Compound	Case	Method	Remark	Result
AlAs	defect pair of an O substitutional on As and a H interstitial (O_As–H_i), net charge 0 e	r2SCAN meta-GGA	such values missed their lab check; one k-point can split like atoms by about 0.3 eV	initial-state As 3d binding-energy shift from the perfect crystal (mean over 2 atoms 3.5 Å from the defect's centre) -0.01 eV; initial-state As 3d binding-energy shift from the perfect crystal (one atom 3.8 Å from the defect's centre, the lower in value of 2 sorts there) -0.10 eV; initial-state As 3d binding-energy shift from the perfect crystal (mean over 2 atoms 3.8 Å from the defect's centre, the higher in value of 2 sorts there) 0.12 eV; initial-state As 3d binding-energy shift from the perfect crystal (mean over 2 atoms 3.9 Å from the defect's centre) -0.07 eV; initial-state As 3d binding-energy shift from the perfect crystal (one atom 4.0 Å from the defect's centre) 0.15 eV; initial-state As 3d binding-energy shift from the perfect crystal (one atom 4.3 Å from the defect's centre) 0.08 eV
CuAu-I ordered In0.5Ga0.5As	defect pair of a Zn substitutional on Ga and a missing As atom (ZnGa–VAs), +2 charge state, (001) monolayer superlattice of In and Ga planes approximating the largely random alloy	r2SCAN meta-GGA	such values missed their lab check; one k-point can split like atoms by about 0.3 eV	initial-state As 3d binding-energy shift from the perfect crystal (mean over 2 atoms 2.9 Å from the defect's centre) 0.18 eV; initial-state As 3d binding-energy shift from the perfect crystal (one atom 3.1 Å from the defect's centre) 0.11 eV; initial-state As 3d binding-energy shift from the perfect crystal (mean over 2 atoms 4.4 Å from the defect's centre, the lower in value of 2 sorts there) 0.56 eV; initial-state As 3d binding-energy shift from the perfect crystal (mean over 2 atoms 4.4 Å from the defect's centre, the higher in value of 2 sorts there) 0.61 eV; initial-state As 3d binding-energy shift from the perfect crystal (mean over 2 atoms 5.7 Å from the defect's centre) 0.56 eV